harmonic transition-state theory on rev-vdW-DF2 run on step from cyclo[C(CH2CH2)CHCHCHCH]* and O* (initial state) to cyclo[C(CH2CH)CHCHCHCH]* and OH* (final state) on the Ir(100) facet (remark: this method missed its lab check on barriers; a lower minimum lies just before the saddle) finished: common logarithm of the rate constant of the forward reaction in s⁻¹ per site, at 200 °C and unit coverages = 7.4, common logarithm of the rate constant of the forward reaction in s⁻¹ per site, at 300 °C and unit coverages = 8.3, common logarithm of the rate constant of the forward reaction in s⁻¹ per site, at 400 °C and unit coverages = 8.9
harmonic transition-state theory on rev-vdW-DF2 run on HCOOH(ads) → CHOH(ads) + O(ads) on Me-amd-precovered (2.5 nm⁻²) Rh(111), 1.57 nm² cell, Me-amd: N,N'-dimethylacetamidinate (remark: this method missed its lab check on clean surfaces' barriers; the barrier may be too high, as the path starts above the reactants' lowest state) finished: decadic logarithm of the forward rate coefficient in s⁻¹ at 200 °C = 0.1, decadic logarithm of the forward rate coefficient in s⁻¹ at 300 °C = 2.0, decadic logarithm of the forward rate coefficient in s⁻¹ at 400 °C = 3.3, log10 of the reverse reaction rate per site in s⁻¹ at unit coverages and 300 °C = 5.0
harmonic transition-state theory on optB88-vdW//rev-vdW-DF2 run on cyclo[CH(SiH)CHCHCHCH]* → cyclo[CH(Si)CHCHCHCH]* + H* step on C54-TiSi2(131) (Si/Ti termination, axes a < b < c) (remark: the same calculation in rev-vdW-DF2 missed its lab check on barriers) finished: decadic logarithm of the forward rate coefficient in s⁻¹ at 200 °C = 9.9, decadic logarithm of the forward rate coefficient in s⁻¹ at 300 °C = 10.5, decadic logarithm of the forward rate coefficient in s⁻¹ at 400 °C = 10.9, log10 of the reverse reaction rate per site in s⁻¹ at unit coverages and 300 °C = 10.1
harmonic transition-state theory on RPBE//rev-vdW-DF2 run on the reaction CH3C(C)NCCH2* → CH3CC* + CH2CN* on Al/Cu-terminated η2-CuAl(001) (axes b < c < a) finished: decadic logarithm of the forward rate coefficient in s⁻¹ at 200 °C = 1.8, decadic logarithm of the forward rate coefficient in s⁻¹ at 300 °C = 4.1, decadic logarithm of the forward rate coefficient in s⁻¹ at 400 °C = 5.6, log10 of the reverse reaction rate per site in s⁻¹ at unit coverages and 300 °C = -2.0
harmonic transition-state theory on RPBE//rev-vdW-DF2 run on Mo(CH2CHCH2)(CO)2* → Mo(CO)2* + CH2CHCH2* on Mo(111) (remark: the barrier may be far too high, as the path may not begin at the reactant's lowest pose) finished: decadic logarithm of the forward rate coefficient in s⁻¹ at 200 °C = 6.2, decadic logarithm of the forward rate coefficient in s⁻¹ at 300 °C = 7.6, decadic logarithm of the forward rate coefficient in s⁻¹ at 400 °C = 8.6, log10 of the reverse reaction rate per site in s⁻¹ at unit coverages and 300 °C = 9.2
harmonic transition-state theory on RPBE//rev-vdW-DF2 run on the reaction CoH(PF3)4* → Co(PF3)4* + H* on Co/Si-terminated CoSi2(110) (remark: the reactant is unbound in this method, so this means little) finished: decadic logarithm of the forward rate coefficient in s⁻¹ at 200 °C = 3.1, decadic logarithm of the forward rate coefficient in s⁻¹ at 300 °C = 4.8, decadic logarithm of the forward rate coefficient in s⁻¹ at 400 °C = 6.0
harmonic transition-state theory on optB88-vdW//rev-vdW-DF2 run on Si2H6(ads) → 2 SiH3(ads) on Ru(10-15) with 5.9 preadsorbed Si atoms per nm², surface cell area 1.35 nm² (remark: the same calculation in rev-vdW-DF2 missed its lab check on clean surfaces' barriers; an adsorbate has partly split; an adsorbed state may be short-lived; it may split as it lands) finished: decadic logarithm of the forward rate coefficient in s⁻¹ at 200 °C = 9.9, decadic logarithm of the forward rate coefficient in s⁻¹ at 300 °C = 10.4, decadic logarithm of the forward rate coefficient in s⁻¹ at 400 °C = 10.7
harmonic transition-state theory on rev-vdW-DF2 run on reaction Ni(iPr-dad)2* → Ni(CH3CH(CH3)NCHCHNC(CH3)CH3)(iPr-dad)* + H* on Al/Ni-terminated NiAl(110) precovered with 7.3 CH3 per nm², 1.64 nm² cell, iPr-dad: 1,4-diisopropyl-1,4-diazabutadiene (remark: this method missed its lab check on clean surfaces' barriers; the barrier may be too high, as the path starts above the reactants' lowest state; may be too fast, as any rise to the separated fragments isn't counted) finished: decadic logarithm of the forward rate coefficient in s⁻¹ at 200 °C = 0.5, decadic logarithm of the forward rate coefficient in s⁻¹ at 300 °C = 2.6, decadic logarithm of the forward rate coefficient in s⁻¹ at 400 °C = 4.0, common logarithm of the reaction probability per surface collision from the gas phase at 300 °C, layer blocking not included = -9.8
harmonic transition-state theory on optB88-vdW//rev-vdW-DF2 run on reaction Pt(CH3)2(Cp)* → Pt(CH3)2* + (Cp)* on Pt(111) (remark: the same calculation in rev-vdW-DF2 missed its lab check on barriers; an adsorbate's ring lies on the surface, and has nearly left its metal) finished: decadic logarithm of the forward rate coefficient in s⁻¹ at 200 °C = 10.5, decadic logarithm of the forward rate coefficient in s⁻¹ at 300 °C = 11.1, decadic logarithm of the forward rate coefficient in s⁻¹ at 400 °C = 11.5
harmonic transition-state theory on optB88-vdW//rev-vdW-DF2 run on RuCl4(ads) → RuCl3(ads) + Cl(ads) over Cl-precovered (6.2 per nm²) Ru/Si-terminated RuSi(110) of the CsCl type, surface cell area 0.97 nm² (remark: the same calculation in rev-vdW-DF2 missed its lab check on clean surfaces' barriers; the surface itself rearranges; the layer rearranges into a higher form than its reference, and a lower one may exist; an adsorbed state may be short-lived; the saddle has no imaginary mode on a rigid slab; the search may have missed a lower arrangement of the layer; may be too fast, as any rise to the separated fragments isn't counted) finished: decadic logarithm of the forward rate coefficient in s⁻¹ at 200 °C = 12.0, decadic logarithm of the forward rate coefficient in s⁻¹ at 300 °C = 12.2, decadic logarithm of the forward rate coefficient in s⁻¹ at 400 °C = 12.3
harmonic transition-state theory on rev-vdW-DF2 run on the reaction MoOBr* → MoBr* + O* on Si-terminated Mo5Si3(110) (remark: this method missed its lab check on barriers; the saddle has no imaginary mode on a rigid slab) finished: decadic logarithm of the forward rate coefficient in s⁻¹ at 200 °C = 8.9, decadic logarithm of the forward rate coefficient in s⁻¹ at 300 °C = 9.7, decadic logarithm of the forward rate coefficient in s⁻¹ at 400 °C = 10.2, log10 of the reverse reaction rate per site in s⁻¹ at unit coverages and 300 °C = 9.0
harmonic transition-state theory on rev-vdW-DF2 run on SiHF3(ads) → SiHF2(ads) + F(ads) on tetragonal MoSi2(110) (Mo/Si termination) (remark: this method missed its lab check on barriers; it probably has a faster way to split) finished: decadic logarithm of the forward rate coefficient in s⁻¹ at 200 °C = 1.0, decadic logarithm of the forward rate coefficient in s⁻¹ at 300 °C = 3.0, decadic logarithm of the forward rate coefficient in s⁻¹ at 400 °C = 4.4, log10 of the reverse reaction rate per site in s⁻¹ at unit coverages and 300 °C = 7.2, log10 of the probability of reaction per surface impingement from the gas at 300 °C = -3.7
harmonic transition-state theory on r²SCAN+rVV10//rev-vdW-DF2 run on CH2CHCHC* → CHCHCHC* + H* on Co(0001) (remark: the same calculation in rev-vdW-DF2 missed its lab check on barriers) finished: decadic logarithm of the forward rate coefficient in s⁻¹ at 200 °C = 9.4, decadic logarithm of the forward rate coefficient in s⁻¹ at 300 °C = 10.0, decadic logarithm of the forward rate coefficient in s⁻¹ at 400 °C = 10.4, log10 of the reverse reaction rate per site in s⁻¹ at unit coverages and 300 °C = 7.6
harmonic transition-state theory on r²SCAN+rVV10//rev-vdW-DF2 run on the reaction Si3H8* → SiH3SiH2SiH2* + H* on Ni-terminated δ-Ni2Si(100) (axes b < a < c) precovered with 2.9 PF3 per nm², 1.05 nm² cell (remark: the same calculation in rev-vdW-DF2 missed its lab check on clean surfaces' barriers; the layer rearranges into a higher form than its reference, and a lower one may exist; an adsorbate has partly split; it may split as it lands) finished: decadic logarithm of the forward rate coefficient in s⁻¹ at 200 °C = 12.8, decadic logarithm of the forward rate coefficient in s⁻¹ at 300 °C = 12.9, decadic logarithm of the forward rate coefficient in s⁻¹ at 400 °C = 12.9
harmonic transition-state theory on RPBE//rev-vdW-DF2 run on surface reaction Al(CH3)3F* + ZrF3* → Al(CH3)2F* + Zr(CH3)F3* on Al-terminated D0_23-ZrAl3(110) (remark: the saddle is only one stage's, and another may be higher; DFT didn't follow the whole path) finished: common logarithm of the rate constant of the forward reaction in s⁻¹ per site, at 200 °C and unit coverages = 8.9, common logarithm of the rate constant of the forward reaction in s⁻¹ per site, at 300 °C and unit coverages = 9.6, common logarithm of the rate constant of the forward reaction in s⁻¹ per site, at 400 °C and unit coverages = 10.2, log10 of the reverse reaction rate per site in s⁻¹ at unit coverages and 300 °C = 4.8
harmonic transition-state theory on optB88-vdW//rev-vdW-DF2 run on the reaction AlH(CH3)2* → AlH(CH3)* + CH3* on Al-terminated RuAl(100) precovered with 14.9 Al per nm², 1.07 nm² cell (remark: the same calculation in rev-vdW-DF2 missed its lab check on clean surfaces' barriers; the barrier may be too high, as the path starts above the reactants' lowest state; the layer is metastable; further bonds break past the saddle) finished: decadic logarithm of the forward rate coefficient in s⁻¹ at 200 °C = 6.1, decadic logarithm of the forward rate coefficient in s⁻¹ at 300 °C = 7.1, decadic logarithm of the forward rate coefficient in s⁻¹ at 400 °C = 7.8, log10 of the reverse reaction rate per site in s⁻¹ at unit coverages and 300 °C = 6.8, log10 of the probability of reaction per surface impingement from the gas at 300 °C = 0.0